formula, space group, system, theory, volume [Å³ per atom]
WMoO6, "Fm-3m, #225", +1% [111] uniaxial strain, PET-OMat-S (machine-learned potential), 14.2
spinel Sn3N4, "Fd-3m, #227", -, DFT-PBEsol, 13.3
TaMoSSe3, "P3m1, #156", "(0001) biaxial strain, ε = -0.5%", PBE+D3(BJ), 19.7
LuHf2TaO8, I-4, -, DFT-PBEsol, 11.2